[HSE06 ΔSCF on HSE06+D3(BJ) geometries] a-HfO2/ML-WSe2, O atom (bonded to 3 Hf at 2.03 to 2.26 Å; 4.9 Å into the amorphous HfO2 from the interface) in a stack (remark: atoms' shifts narrowly missed their lab check; one small model of the interface): O 1s core-level shift with respect to the mean binding energy in the a-HfO2 interior = -0.30 eV